tungsten digermanide (Pnma, No. 62), (001)-oriented surface, film 8.5 angstroms in thickness / r2SCAN meta-GGA / surface energy 2.53 J/m2